We ran r²SCAN on the Y-Ni-Cu compound Y₂Ni₂Cu in Immm, #71 and found that its reflectance at 450 nm is 58 %, its reflectance at 550 nm is 54 %, its reflectance at 633 nm is 54 % and its reflectance at 650 nm is 53 %.
When Hf8In2C3N3 in P-3m1 is calculated with r²SCAN, the main component Vzz of the EFG tensor at In is -23.3 ×10²¹ V/m², the EFG asymmetry parameter η at the In site is 0.00, the modulus of the indium nuclear quadrupole coupling e²Qq/h is 434 MHz and the highest In NQR frequency is 72.4 MHz.
We ran r2SCAN+rVV10 on NaSr2LaSe4 in P2/m and found that its CBM effective mass is 0.50 m_0.
We ran r²SCAN on the Ni-Ga-Al compound Ni₂GaAl₂ in P3̄m1, #164 and found that its Ni 3d PDOS at EF (states/eV/Ni atom) is 0.28, its Ga 4s PDOS at EF (states/eV/Ga atom) is 0.030, its Ga 4p PDOS at EF (states/eV/Ga atom) is 0.19 and its Al 3p PDOS at EF (states/eV/Al atom) is 0.17.
We ran r²SCAN on Mn₆Co₅Ge (manganese cobalt germanide) in Cmmm, #65 and found that its average Bader charge of Mn is 0.46 e, its average Bader charge of Co is -0.42 e and its average Bader charge of Ge is -0.63 e.
We ran r²SCAN on MnCo₂NiN (manganese cobalt nickel nitride) in P4/mmm, #123 and found that its σ_abs/V for a small spherical nanoparticle in water at λ = 400–700 nm is 15 μm²/μm³ and its σ_abs/V for a small spherical nanoparticle in water at λ = 700–1350 nm is 5.5 μm²/μm³.
When Nb₄FeSi (niobium iron silicide) in I422, #97 is calculated with r²SCAN, the calculated E_gap is 0.00 eV.
When K₂Li₄BiSb (potassium lithium bismuth antimonide) in Pmm2, #25 is calculated with r2SCAN+rVV10 shifted to the HSE06 gap, the calculated E_onset − Eg is 0.56 eV, the direct absorption edge (α = 10 μm⁻¹) is 2.44 eV, the optical absorption coefficient for vertical transitions at a wavelength of 589 nm is 3.5 per μm and the ideal solar cell efficiency for a 0.5 μm thick absorber with direct absorption only is 23.1 %.